First-principles data

| Crystal | Space group | Case | Theory | Result |
|---|---|---|---|---|
| Ga8BiAs6N | F-43m, No. 216 | start: HSE06 | G0W0 from HSE06 with spin-orbit coupling | margin of the class by G0W0 1.08 eV; inversion energy by G0W0 (negative if inverted) -1.71 eV; lasting inversion energy by G0W0 -1.08 eV |
| Au2Sn3S4 | R-3m, No. 166 | start: HSE06 | G0W0 from HSE06 with spin-orbit coupling | margin of the class by G0W0 0.09 eV |
| LiIn4As3 | R-3m, No. 166 | start: HSE06 | G0W0 from HSE06 with spin-orbit coupling | margin of the class by G0W0 0.16 eV; inversion energy by G0W0 (negative if inverted) -0.16 eV; lasting inversion energy by G0W0 -0.16 eV |
| La2GeS | R-3m | start: HSE06 | G0W0 from HSE06 with spin-orbit coupling | margin of the class by G0W0 0.50 eV; inversion energy by G0W0 (negative if inverted) -0.50 eV; lasting inversion energy by G0W0 -0.50 eV |